First-principles data

Ni2Fe2CoPd2 [Pm] was studied in HSE06, where its theoretical band gap equals 0.0 eV. B2PSb [R3m] was studied in r2SCAN-L, where its theoretical band gap equals 0.5 eV. Within HSE06, a (100) thin film of Ba3Pd7In2 (about 14 Å thick (on the ordered crystal's own axes), with Mg for the outermost In) is found to have a theoretical band gap of 0.0 eV. Within HSE06, Ag2CuSnTe4 [I-42m, tetragonal] is found to have a theoretical band gap of 0.0 eV.